Computed values

Q: What does HSE06 give for a Mn dopant on a Si site (MnSi) in alpha-trisilicon tetranitride (6c Wyckoff site, 4 N neighbors, mean distance 1.74 Å) (remark: this method missed its lab check)?
A: The maximum stable charge state is 1 e and the lowest thermodynamically stable charge state is -2 e.

Task: estimate the DD-RSH-CAM result for a Ti interstitial (Ti<sub>i</sub>) in monoclinic tetraboron carbide in Cm (remark: a lower state may be missing; a charge may not be stable; this method missed its lab check).
Answer: maximum stable charge state 4 e

Q: What does r²SCAN with HSE06 band edges give for C on Ti's site in rutile TiO2 in P42/mnm?
A: The maximum stable charge state is 4 e and the lowest thermodynamically stable charge state is 0.00 e.

Task: estimate the DD-RSH-CAM result for Gd on Si's site in Si2CN4 in Aea2 (remark: the carriers may be the host's own; a charge may not be stable; a further charge may be stable; this method missed its lab check).
Answer: maximum stable charge state 3 e